PET-OMAD-S (machine-learned potential) predicts that ordered Hf0.375Ti0.625N (Pmmm, No. 47) (ε_[100] = +0.8%, uniaxial) has an energy relative to the unstrained cell of 1.066 meV/atom and a uniaxial stress, positive in tension of 4.133 GPa. LDA (VWN) predicts that orthorhombic Ca2Si (ε_[010] = -2%, uniaxial) (remark: doubtful: the gap is so narrow that the bands may be inverted) has a mean electron effective mass of 0.17 m_e. MACE-MPA-0+D3(BJ) (machine-learned potential) gives Be3ZnTe4 (R3m) a volume of 23.7 Å³/atom. MACE-MPA-0 (machine-learned potential) gives PdPb4 (Ccce, No. 68) (ε_[010] = +0.5%, uniaxial) an energy relative to the unstrained cell of 0.074 meV/atom and a uniaxial stress, positive in tension of 0.163 GPa.